Q: What does HISS give for C_O with added H near the a-Al2O3/a-InGaZn4O7 interface (depth in a-InGaZn4O7 = 1.9 Å, relative to interface 1) (remark: one site in one model; the glass itself may hold the carrier; the passivant doesn't stay bonded at the defect; includes a wider rearrangement of the stack; the same calculation in HSE06 missed its lab check)?
A: The transition level above valence band of amorphous InGaZn4O7 (0/-1) is 3.06 eV.

Task: estimate the optB88-vdW//rev-vdW-DF2 result for Si2H6 adsorbed on Si-terminated MnP-type RhSi(011) (axes b < a < c) precovered with 4.4 PF3 per nm² (1.58 nm² cell) (remark: the same calculation in rev-vdW-DF2 missed its lab check on clean surfaces; an adsorbed state may be short-lived).
Answer: adsorption energy (negative if bound) -0.48 eV

Q: What does rev-vdW-DF2 give for subsurface interstitial N under the ferromagnetic Ni(111) surface (2.1 N atoms/nm², most stable site up to 2.15 Å deep)?
A: The height of N above the clean surface's top atoms is -0.80 Å, the distance from N to the nearest Ni is 1.81 Å, the Bader charge of N is -0.95 e and the change in the slab's magnetic moment is -2.7 μB.

Task: estimate the r2SCAN-D4/SMD//B3LYP-D4 result for the aqueous cleavage of the Si-Ge bond of SiH2(OH)-GeH3 (a cluster model of SiGe) by HF with H3O⁺ (3 further explicit waters, etchant at 1 mol/L, its parts already together, associative path) (remark: this method missed its lab check; the change with temperature is unreliable; ωB97M-V's barriers for Ge and SiGe are far above those from measured etch rates).
Answer: log10 of the Eyring rate per bond in s⁻¹ (80 °C, 1 mol/L of preassociated etchant) -1.0

Task: estimate the DFT (r2SCAN) result for an In atom (bonded to 5 O; 3.68 Å from the defect) at an O vacancy holding one H (charge -1; as H on metal; the missing O was bonded to 1 Ga and 2 Zn; nearest metals Ga at 1.6 Å, Zn at 1.7 Å, Zn at 2.3 Å, Zn at 3.1 Å and Zn at 3.2 Å) in amorphous mixed oxide of indium, gallium and zinc in the atomic proportions 1:1:4 (remark: such values missed their lab check, which had only other elements; a learned potential made the glass; metals trap two of the electrons, and in HSE06 such forms are almost never as stable as charge +1).
Answer: quadrupole coupling C_Q of ¹¹⁵In -270 MHz and field-gradient asymmetry η 0.31

Q: What does DFT (r2SCAN) give for an O atom (bonded to 3 In; 1.58 Å from the defect) at interstitial H (charge -1; as a hydroxyl; nearest metals In at 2.5 Å, Zn at 2.5 Å, In at 2.6 Å, In at 2.7 Å and In at 3.0 Å) in amorphous In-Zn mixed oxide with a molar In-to-Zn ratio of 2:1 (remark: such values missed their lab check; a learned potential made the glass; it may ionize in a larger cell; metals trap two of the electrons, and in HSE06 such forms are almost never as stable as charge +1)?
A: The quadrupole coupling C_Q of ¹⁷O is 4.52 MHz and the field-gradient asymmetry η is 0.49.

Q: What does r2SCAN ΔSCF on r2SCAN+rVV10 geometries give for a Cl atom (bonded to Si; accepting an H bond from O; one of 2 alike) of intact adsorbed SiCl2 on α-cristobalite SiO2(101) surface with 2.4 OSi(CH3)3 and 2.4 OH groups per nm² (0.61 nm⁻² coverage) (remark: not checked against measurements; one of several forms of this termination; at best metastable, as a reacted form is lower)?
A: The core-level Cl 2p3/2 binding-energy shift (relative to Cl bonded to Si in gaseous SiCl2) is -2.26 eV, the initial-state part of the Cl 2p3/2 shift (relative to Cl bonded to Si in gaseous SiCl2) is -1.21 eV and the final-state (screening) part of the Cl 2p3/2 shift (relative to Cl bonded to Si in gaseous SiCl2) is -1.05 eV.

Q: What does DFT (r2SCAN) give for Al3Nb in I4/mmm (D0₂₂ structure, uniaxial strain normal to (001), lateral dimensions fixed) (remark: past the first instability in r2SCAN)?
A: The volume change (at 18% tensile strain) is 18.0 %, the volume change (at 21% tensile strain) is 21.0 %, the volume change (at 24% tensile strain) is 24.0 %, the volume change (at 27% tensile strain) is 27.0 % and the volume change (at 30% tensile strain) is 30.0 %.

Task: estimate the transition-state theory with Eckart tunneling on r2SCAN-D4//ωB97X-D3(BJ) result for the gas-phase protolysis SiF(OCH3)3 + CH3OH → Si(OCH3)4 + HF (remark: the same calculation in ωB97M-V missed its lab check on rates).
Answer: log10 of the rate constant in cm³ molecule⁻¹ s⁻¹ (100 °C, high-pressure limit) -27.1, log10 of the rate constant in cm³ molecule⁻¹ s⁻¹ (200 °C, high-pressure limit) -24.5, log10 of the rate constant in cm³ molecule⁻¹ s⁻¹ (300 °C, high-pressure limit) -22.8 and log10 of the rate constant in cm³ molecule⁻¹ s⁻¹ (400 °C, high-pressure limit) -21.6

Q: What does r2SCAN on HSE06 geometries give for a manganese substitutional on aluminum in AlN (charge 0, spin 2, about C3v symmetry, nucleus: Mn with 4 N at 1.91 to 1.99 Å, part of the defect and with the most spin)?
A: The net spin on the atom (in its Voronoi cell) is 3.664 electrons.

Q: What does DFT-PBEsol give for the band of the bend of CH bonded to two C and O (2 modes per cell) at the reacting site after the step AlMe2(OiPr) → AlMe(OiPr)* + Me* on bare ruthenium (0001) substrate (cell area 1.0 nm²) (remark: not checked against measurements; the product may have lower forms)?
A: The infrared intensity (per cell, field normal to the surface) is 2.5 km/mol.

Q: What does r2SCAN ΔSCF on r2SCAN+rVV10 geometries give for an O atom (bonded to C; one of 2 alike) of intact adsorbed dicobalt hexacarbonyl tert-butylacetylene on bare cubic TaN(100), distorted (coverage 0.65 per nm²) (remark: not checked against measurements; the thin slab distorts; the surface is metastable, as it has a lower form; a lower magnetic state wasn't used; partly dissociated, with a bond stretched by over 18%; the slab is probably too thin, so it may be 0.4 eV off)?
A: The initial-state part of the O 1s shift (relative to O bonded to C in gaseous CCTBA, after adding the adsorbate-free surface's work function) is -1.55 eV.

Task: estimate the HISS result for Pd on Zr's site in monoclinic ZrO2 in P21/c (net spin 0 μB at charge 0 and 1 μB at charge -1) (remark: such barriers missed their lab check, and real ones can be far lower).
Answer: Marcus capture barrier (electron capture at charge 0) 0.87 eV

Task: estimate the HSE06//r2SCAN+rVV10 result for the removal of one surface atom as GeS(g) on initially bare Ge(100), with buckled dimers (p(2×2)), after adsorbing 9.4 S per nm² (1.28 nm² cell) (remark: not checked against measurements; a rebuilt layer, which a real surface needn't reach; an upper bound).
Answer: removal energy (at the easiest site found, with any ligands taken from the surface) 2.63 eV

Task: estimate the r2SCAN with half a core hole result for an O atom (neighbours Zn at 1.89 Å (which has 4 O), Zn at 1.97 Å (4 O), Zn at 1.98 Å (4 O), Zn at 2.05 Å (4 O)) in amorphous In-Zn mixed oxide with a molar In-to-Zn ratio of 1:5 (quenched, defect-free, sample ID 5, 1 eV broadening applied, energy calibrant: measured ZnO peak) (remark: not checked against measurements; a learned potential made the glass).
Answer: peak cross-section of the O K-edge absorption (1st of 2 peaks) 1.04 Mb and peak cross-section of the O K-edge absorption (2nd of 2 peaks) 1.13 Mb

Task: estimate the transition-state theory with Eckart tunneling on r2SCAN-D4//ωB97X-D3(BJ) result for the gas-phase ligand exchange RhCl3 + Si(CH3)3(N(CH3)2) → Rh(N(CH3)2)Cl2 + SiCl(CH3)3 (remark: not checked against measurements; in ωB97M-V at 300 °C it's limited by collisions, so only an upper bound; a ground state's spin is unsure; needs a change of spin, so may be far slower; overstated, as the saddle lies below the reactants).
Answer: log10 of the rate constant in cm³ molecule⁻¹ s⁻¹ (100 °C, singlet path, high-pressure limit) -9.6, log10 of the rate constant in cm³ molecule⁻¹ s⁻¹ (200 °C, singlet path, high-pressure limit) -9.5, log10 of the rate constant in cm³ molecule⁻¹ s⁻¹ (300 °C, singlet path, high-pressure limit) -9.6 and log10 of the rate constant in cm³ molecule⁻¹ s⁻¹ (400 °C, singlet path, high-pressure limit) -10.0

Task: estimate the DFT (r2SCAN) result for an O atom (bonded to 2 In and 1 Zn; 3.11 Å from the defect) at an O vacancy (charge 0; the missing O was bonded to 3 In; nearest metals In at 1.9 Å, In at 2.0 Å, In at 2.6 Å, Ga at 2.7 Å and Ga at 3.2 Å) in amorphous mixed oxide of indium, gallium and zinc in the atomic proportions 2:1:3 (remark: such values missed their lab check; a learned potential made the glass).
Answer: quadrupole coupling C_Q of ¹⁷O 5.13 MHz and field-gradient asymmetry η 0.36

Q: What does HSE06 on r2SCAN geometries give for an O atom (of a hydroxyl; neighbours In at 2.20 Å (which has 5 O), In at 2.22 Å (5 O), In at 2.40 Å (6 O); H at 1.003 Å; 1.0 Å from the defect) at interstitial H (charge +1; as a hydroxyl; nearest metals In at 2.6 Å, Ga at 2.7 Å, In at 2.7 Å, In at 2.8 Å and In at 2.8 Å) in amorphous In-Ga-Zn oxide (In:Ga:Zn = 3:1:1) (remark: such values missed their lab check; a learned potential made the glass; the sign means little, as η is near 1)?
A: The quadrupole coupling C_Q of ¹⁷O is 3.28 MHz and the field-gradient asymmetry η is 0.99.

Q: What does r2SCAN+rVV10 give for Re2 cluster adsorbed on clean GaN(10-10) (most favorable stacked or standing-up configuration)?
A: The shortest Re-Re distance within the cluster is 2.16 Å, the shortest distance to a surface N atom is 2.12 Å, the net Bader charge on the cluster is 0.50 e, the net Hirshfeld spin moment on the cluster is 1.9 μB and the adhesion energy against the free cluster frozen in this shape (positive if bound) is 4.63 eV.

Task: estimate the rev-vdW-DF2 result for the splitting of SiH3SiH2* into SiH3* and SiH2* on the silicon-terminated (110) face of Mo3Si already carrying 4.4 adsorbed chlorine atoms per square nanometer (surface cell area 1.35 nm²) (remark: not checked against measurements; the layer rearranges into a higher form than its reference, and a lower one may exist; an adsorbate has partly split; an adsorbed state may be short-lived).
Answer: reaction energy (each species adsorbed separately) -0.54 eV

Q: What does ωB97M-V/SMD//B3LYP-D4 give for aqueous Si–N bond breaking in Si(NH2)(OH)2–NH2 (model cluster for silicon nitride) by the HO2⁻ ion without breaking its O–O bond (1 M etchant, 3 more waters treated explicitly, associative channel) (remark: this method missed its lab check)?
A: The electronic energy of the product complex relative to the separated reactants is -94.0 kJ/mol.

Task: estimate the hybrid DFT (HSE06) result for a phosphorus–arsenic defect pair (P_Si–As_Si) in 4H-CSi in P63mc (ground-state structure at each charge state q) (remark: the pair may not be bound; not checked against measurements).
Answer: change in formation energy at a hydrostatic volume change of -1.5% (charge +2, Fermi level at the valence band top) -11 meV, change in formation energy at a hydrostatic volume change of +1.5% (charge +2, Fermi level at the valence band top) 11 meV, change in formation energy at -2% biaxial strain in the (001) plane (charge +2, Fermi level at the valence band top) 135 meV, change in formation energy at +2% biaxial strain in the (001) plane (charge +2, Fermi level at the valence band top) 211 meV, change in formation energy at -1% strain under uniaxial stress along [100] in the most favourable orientation (charge +2, Fermi level at the valence band top) 128 meV and change in formation energy at +1% strain under uniaxial stress along [100] in the most favourable orientation (charge +2, Fermi level at the valence band top) 77 meV

Task: estimate the LC-ωPBE-D3(BJ)/SMD//B3LYP-D4 result for splitting of Si(OH)F2–CH3 (a cluster mimicking low-k organosilica) at the Si–C bond by HF and H3O⁺ acting together in water (3 more waters included explicitly, 1 mol dm⁻³ etchant with its components already associated, proceeds associatively) (remark: this method missed its lab check; the change with temperature is unreliable).
Answer: log10 of the Eyring rate per bond in s⁻¹ (80 °C, 1 mol/L of preassociated etchant) -11.4

Task: estimate the binary-encounter-Bethe (BEB) theory on G0W0 levels//ωB97X-D3(BJ) result for gaseous La(NMe2)2(OH) (name: bis(dimethylamido)(hydroxo)lanthanum) (remark: not checked against measurements).
Answer: peak total electron-impact ionization cross section 26.6 Å² and electron energy at the peak of the ionization cross section 72 eV

Task: estimate the r2SCAN + harmonic transition-state theory result for an unbroken Si-O bond near the SiO2-on-Si(001) interface (0.5 Å into the Si from interface 1, total charge 0, reaction: Si-O + H2O → Si-OH + H-O) (remark: one path at one site in one model; only H's modes are counted, with one too many at the saddle; no tunnelling; not checked against measurements).
Answer: kinetic isotope effect on the forward rate, hydrogen over deuterium (at 125 °C) 2.0, kinetic isotope effect on the forward rate, hydrogen over deuterium (at 400 °C) 1.5, kinetic isotope effect on the reverse rate, hydrogen over deuterium (at 125 °C) 1.9 and kinetic isotope effect on the reverse rate, hydrogen over deuterium (at 400 °C) 1.5

Task: estimate the hybrid DFT (HSE06) result for a hydrogen substitutional on nitrogen in beta-N4Si3 (2c (threefold axis) N site, charge -2, H relaxed off-site into an interstitial–vacancy pair) (remark: rough, as an atom is too loosely held to be harmonic).
Answer: on-site force constant of H (softest direction) 2.5 eV/Å², on-site force constant of H (intermediate direction) 6.0 eV/Å² and on-site force constant of H (stiffest direction) 12.6 eV/Å²

Q: What does HISS give for a Ga vacancy near the interface of Al2O3 on As-terminated In0.5Ga0.5As(001) (5.4 Å into the In0.5Ga0.5As from interface 1, the upper As-terminated (001) face of In0.5Ga0.5As against Al2O3, at a site bonded to 4 As) (remark: one site in one model; one charge is only metastable; the defect moves or rebonds away from this site; the same calculation in HSE06 missed its lab check)?
A: The transition level above valence band of In0.5Ga0.5As (+2/+1) is -0.19 eV.

Task: estimate the rev-vdW-DF2 result for the reaction Si(CH3)2* → SiCH3* + CH3* on Al/Cu-terminated θ-CuAl2(101).
Answer: C-Si distance in the transition state (breaking bond) 2.44 Å, magnitude of the transition state's imaginary frequency (rigid slab) 220 cm-1, net Bader charge on the adsorbate in the transition state -1.00 e and zero-point correction to the forward barrier -0.03 eV

Task: estimate the r2SCAN+rVV10 result for the reaction Zr-O + HBr → Zr-Br + H-O of one molecule with one Zr-O bond in Zr2Al2O7 in the amorphous state (one representative 2.19 Å bond, the attacked zirconium having 7 O neighbours and the leaving O having 1 Al and 3 Zr neighbours at 101°, 105° and 114° from the bond, at the transition state) (remark: a learned potential made the glass; other bonds change too; the highest of 2 saddles; the attacked bond doesn't fully break).
Answer: Bader charge of the attacked Zr 2.58 e, Bader charge of the leaving O -1.46 e, Bader charge of the molecule's Br -0.20 e and Bader charge of the transferred H 0.07 e

Task: estimate the DFT (r2SCAN) result for titanium interstitial in amorphous La2O3 (net charge +4, mean of per-cell minimum-energy sites) (remark: this method missed its lab check; a learned potential made the glass).
Answer: distance from Ti to its nearest atom 1.81 Å

Q: What does PBE0-D3(BJ)//ωB97X-D3(BJ) give for gaseous TePhCl (name: chloro(phenyl)tellurium) (remark: not checked against measurements)?
A: The vertical ionization energy is 8.07 eV, the adiabatic ionization energy is 7.78 eV, the vertical electron affinity is 0.79 eV, the adiabatic electron affinity is 1.72 eV and the anion vertical detachment energy is 2.70 eV.

Q: What does hybrid DFT (HSE06) give for an aluminum–silver defect pair (Al_Zn–Ag_Zn) in OZn (ground-state structure at each charge state q) (remark: not checked against measurements)?
A: The lowest principal value of the elastic dipole (positive if it expands the crystal) (charge +1, Fermi level at the valence band top) is 0.0 eV, the middle principal value of the elastic dipole (positive if it expands the crystal) (charge +1, Fermi level at the valence band top) is 4.0 eV and the highest principal value of the elastic dipole (positive if it expands the crystal) (charge +1, Fermi level at the valence band top) is 7.2 eV.